First-principles data

crystal, space group, system, experiment, theory, remark, result
TaAs, I4_1md, +1.6% biaxial strain in the (001) plane, -, DFT-r2SCAN, -, atomic volume 18 Å^3/atom
As2S3, -, "freestanding sheet, -2% uniaxial strain in its plane, at right angles to a shortest lattice vector", -, SCAN, -, theoretical minimum direct energy gap 2.506 eV
PtCo7Ge7Si, Cm, -1% biaxial strain in the (010) plane, -, r2SCAN+rVV10, -, strain energy 2.072 meV/atom; average of the two in-plane principal stresses (tension taken as positive) -2.208 GPa
NbW2CN2, P-6m2, +1.2% uniaxial strain along [0001], -, DFT (LDA), -, mean lateral strain ε_lat -0.275 %
CuAl, P3m1, on the lattice of AgAl, "unstrained CuAl (C2/m): band gap 0 eV (metallic, no gap)", optB86b-vdW, -, theoretical Eg 0.0 eV
Ti4CN3, C2/m, +2% biaxial strain in the (010) plane, -, DFT-PBE, -, maximum first-shell bond length around titanium 2.208 Å; ε⊥ (normal to the (010) plane) -1.067 %
HfZrC2O8, I-4m2, at 1.5 GPa, -, vdW-DF-cx, -, CBM effective mass 1.63 mₑ
W2Se3S, -, "sheet, +3% uniaxial strain along a shortest lattice vector", -, DFT-PBE, -, theoretical Eg 1.4 eV
InGa3Al2N6, P3m1, -, -, DFT-PBE, -, atomic volume 12 Å^3/atom
MgZnO2, P3m1, at 15 GPa, -, DFT-PBE, without LO-TO splitting, highest optical phonon frequency at Γ 612 cm-1
PtCuSn2, Pnnm, +1.5% biaxial strain in the (001) plane, -, PET-OMAD-S (machine-learned potential), -, atomic volume 19 Å^3/atom
fluorite-type Al2Cu, Fm-3m, -, "Al2Cu (Al2Cu type, I4/mcm): band gap 0 eV (a metal, no gap)", DFT-PBE, -, theoretical Eg 0.0 eV